DFT results

Q: What does r²SCAN+rVV10 give for BaSrAs₂ (space group P6̄2m, hexagonal)?
A: The magnetic moment is 0.00 μB/atom.